Computed values

With rVV10, we obtain for neutral antisite Sn on the Hg sublattice (SnHg) in SnHgSe2 (R3m, no. 160) (28-atom supercell) a theoretical largest energy gap near the Fermi level of 0.552 eV and a theoretical highest occupied to lowest unoccupied eigenvalue gap of 0.552 eV.

With vdW-DF-C09, we obtain for a (0001) film of Ta5Mo2 (about 13 Å thick ({111} on the underlying cubic axes), with W for the outermost Ta) a workfunction of 3.83 eV.

Calculations on Sn substituting for Al in Pu3Al (P4mm) (1 in 8) with PBEsol+SOC yield a density of electronic states g(E) within roughly 0.4 eV on either side of the Fermi level of 2.380 states/eV per atom, a total magnetization of the cell of 0.294 μ_B, a maximum site-projected spin moment of 3.482 μ_B and a maximum absolute m_orb over all atomic sites of 1.565 μ_B.

With r2SCAN+SOC, we obtain for a Si substitutional on In (SiIn) (site 3 of 5) in In5Ga2P3Sb4 (Cm, no. 8) (site fraction 1/15) (remark: doubtful: it includes the strain energy of another functional's geometry) a substitutional energy of 1.03 eV.

Calculations on the (100) surface of CaMgAg5 (I-4m2, no. 119) (3.5 Å thick) with r²SCAN yield a surface energy per unit area of 1.02 J/m^2.

With SG4, we obtain for the (010) surface of Cu2SiS3 (Fdd2, no. 43) (5.5 Å thick) an ionization potential (IP) of 5.18 eV.

Calculations on Ag3AuS2 (Ibam, no. 72) with HSE06 yield a theoretical E_gap of 1.71 eV.

With EAM (force field), we obtain for PtPdNi6 (Pmm2) a V/N of 11.7 Å³ per atom.